- interstitially dissolved F at the (110) twin boundary in NiSi of MnP type, most stable interstitial segregation site, A = 0.68 nm² per solute atom: r2SCAN (remark: not checked against measurements) segregation energy from an interstitial site in bulk NiSi (negative if bound) -0.74 eV